Calculated properties

When Ni substituting for Ti in anatase (TiO2) (in its lowest form at each charge) is calculated with HSE (remark: an unsure charge correction; the supercell may bias an open shell's anisotropy; not checked against measurements), the formation energy relative to the unstrained crystal at +1.5% hydrostatic volume strain, charge -2, Fermi energy at the valence band edge is -63 meV, the change in defect formation energy at +2% biaxial strain in the (001) plane for charge state -2, with the Fermi level at the VBM is -357 meV and the change in defect formation energy at +1% strain under uniaxial stress along [100], charge state -2, Fermi level at the VBM is -66 meV.
When a Zn atom (neighbours O at 1.98, 2.00 and 2.06 Å; H at 1.67 Å; nearest metal Zn at 2.88 Å; 1.67 Å from the defect) at an O vacancy holding one H (charge -1; as H on metal; the missing O was bonded to 1 Ga and 2 Zn; nearest metals Zn at 1.8 Å, Zn at 2.1 Å, Zn at 2.7 Å, Zn at 2.7 Å and Ga at 2.9 Å) in gallium zinc oxide (amorphous, 1 Ga per 5 Zn) is calculated with LAK ΔSCF on r2SCAN geometries (remark: not checked against measurements; a learned potential made the glass; metals trap two of the electrons, and in HSE06 such forms are almost never as stable as charge +1; without the cell's charged background, about 0.2 eV higher per unit of positive charge), the Zn 2p XPS binding energy shift vs. the mean over Zn atoms in the defect-free film is -0.07 eV.
When H interstitial in amorphous In-Ga-Zn-O (In:Ga:Zn = 2:1:3) (162-atom sample no. 1) is calculated with HISS + transition-state theory with r2SCAN prefactors (remark: a learned potential made the glass; the activation energy is too high, to judge by measurements), the effective activation energy of defect diffusion, charge state +1, 100 to 400 °C is 1.48 eV and the base-10 logarithm of the diffusivity prefactor D0 in cm²/s in the +1 charge state, 100–400 °C is -1.3.
When WF6(a) + Si(a) → WF5(a) + SiF(a) on tetragonal WSi2(112) (Si-terminated) is calculated with rev-vdW-DF2 (remark: this method puts whole depositions too far uphill; the surface itself rearranges), the reaction energy relative to isolated adsorbed species, without coadsorbate interactions is -0.63 eV.
We ran r²SCAN on an O atom (bonded to 2 Ga and 2 Zn at 1.83 to 2.38 Å) in amorphous Ga-Zn oxide (Ga:Zn = 1:1) (defect-free, quenched sample 2) (remark: such values missed their lab check; a learned potential made the glass) and found that its ¹⁷O quadrupolar coupling constant C_Q is 3.62 MHz and its asymmetry parameter η of the electric field gradient tensor is 0.60.
When an Ni(100) substrate with a pseudomorphic Ru coating is calculated with r2SCAN+rVV10, the biaxial misfit strain relative to fcc (100) at equal atomic volume (tensile positive) is -8.1 %.
We ran HSE06 on r2SCAN geometries on a Ga atom (bonded to 4 O; 2.78 Å from the defect) at an O vacancy (charge 0; the missing O was bonded to 1 In and 1 Ga; nearest metals Ga at 1.6 Å, In at 1.7 Å, Ga at 2.8 Å, Zn at 3.0 Å and Ga at 3.7 Å) in amorphous phase of In-Ga-Zn-O with 1:4:1 cation stoichiometry (remark: such values missed their lab check; a learned potential made the glass) and found that its gallium-71 quadrupolar coupling C_Q is -15.7 MHz.
We ran LAK on Ru4 Sn6 Y1 [I-42m] (r2SCAN structure) and found that its ρλ along the a axis at constant λ is 43.5 ×10⁻¹⁶ Ω m², its ρλ along the c axis at constant λ is 34.3 ×10⁻¹⁶ Ω m² and its product of bulk resistivity and electron mean free path ρ0λ (constant λ, conductivity averaged over directions) is 39.9 ×10⁻¹⁶ Ω m².
When O on N's site next to Si on N's site in β-Si3N4 [P63/m] (charge -2, on the N site with 3 Si at 1.73 to 1.74 Å) is calculated with r²SCAN, the atoms-in-molecules (AIM) charge of one silicon atom 1.2 Å from the defect's center is 1.79 e, the atoms-in-molecules (AIM) charge of one silicon atom 1.3 Å from the defect's center is 0.89 e, the atoms-in-molecules (AIM) charge of one silicon atom 2.2 Å from the defect's center is 1.87 e, the average Bader charge of 2 N atoms 2.6 Å from the defect center is -2.31 e, the net Bader charge of one silicon atom located 2.6 Å from the center of the defect, for the lower-valued of 2 kinds of site there is 1.80 e and the Bader charge on a single Si atom at 2.6 Å from the defect centre, the higher of 2 distinct values there is 2.83 e.
When Ru(C6H6)(chd) adsorbed on Ru(0001) precovered with 5.0 O per nm² (1.59 nm² cell, chd: 1,3-cyclohexadiene) is calculated with r2SCAN+rVV10//rev-vdW-DF2 (remark: the same calculation in rev-vdW-DF2 missed its lab check on clean surfaces), the adsorbate binding energy (negative = attractive) is -2.00 eV and the E_ads − E_ads(clean surface), positive if weaker is 0.15 eV.
When rutile TiO2 with 1 Zr for Ti in 8 formula units ((101) film clamped to the lattice of SnO2, space group P1) is calculated with r2SCAN+rVV10 (remark: not checked against measurements; for one orientation of the dopants), the O weight at the valence band maximum (VBM) is 0.96 and the proportion of the conduction band edge derived from titanium states is 0.95.
We ran rev-vdW-DF2 on splitting of Mo(C6H6)(CO)3* into co-products Mo(CO)3* and C6H6* on the (110) face of molybdenum (remark: this method missed its lab check; it probably has a faster way to split; only an estimate, as no saddle converged) and found that its reaction barrier measured from the adsorbed reactant is 1.13 eV and its apparent activation energy relative to the gas-phase reactant is -4.19 eV.
When Na substituting for C in 4H-SiC (4H polytype, hexagonal (h) C site, charge +3, Na relaxed off the site, like an interstitial beside a vacancy, no free-carrier scattering, averaged over directions) is calculated with r2SCAN + T-matrix and Boltzmann transport (remark: this method missed its lab check on dopants that give free carriers; the defect's scattering is probably a little low), the lattice contribution to the thermal conductivity at 300 K with 1 × 10¹⁷ defects per cm³ is 425 W/mK, the phonon heat conductivity for 1 × 10¹⁸ defects per cubic centimetre at 300 K is 399 W/mK, the phonon contribution to the thermal conductivity at 300 K with 1 × 10¹⁹ defects per cm³ is 300 W/mK and the lattice thermal conductivity (LTC) with 1 × 10^20 defects/cm^3 at T = 300 K is 137 W/mK.
We ran PBEsol at r2SCAN's lattice on interstitial H next to interstitial H in Cu2O [Pn-3m] (charge 0, C1 symmetry) (remark: the structure may be metastable in r2SCAN; the defect has a further local mode, which wasn't calculated) and found that its H–O bond length at the defect is 0.998 Å and its d_avg(H–Cu) for the defect H nearest to Cu (2 Cu neighbors) is 1.584 Å.
We ran r2SCAN+rVV10//rev-vdW-DF2 on the reaction Rh(acac)(CO)2* + H* → Rh(CO)2* + Hacac* on Rh(111) precovered with 5.1 H per nm² (1.57 nm² cell, Hacac: acetylacetone (enol), acac: acetylacetonate) (remark: the same calculation in rev-vdW-DF2 missed its lab check on clean surfaces' barriers; the barrier may be too low, as DFT didn't follow the whole path; DFT didn't follow the whole path; the slab's lower magnetic state isn't used) and found that its activation barrier from reactants adsorbed at infinite separation is 1.41 eV.
When Al13 Os4 [C2/m] (r2SCAN structure, axes b < c < a) is calculated with HSE06 + Boltzmann transport with a constant mean free path (remark: the same calculation in r2SCAN missed its lab check; so anisotropic that a polycrystal's value can lie far from the mean), the Hall carrier concentration nH at 295 K (from the magnitude of the mean RH) is 0.741 ×10²² cm⁻³ and the Hall mobility at 295 K normalized to a 1 nm mean free path is 3.24 cm²/Vs.